At the DFT-PBEsol level, the (10-11) surface of rhombohedral C (space group R-3) (13.4 Å film, hydrogen-capped) shows a valence band maximum below the vacuum level of 3.83 eV.
At the MACE-MPA-0 (machine-learned potential) level, orthorhombic EuPtAl2Ga (space group Fmm2) shows a EuPtGa3–EuPtAl3 mixing energy (I4mm endmembers as reference) of -53.77 meV atom⁻¹.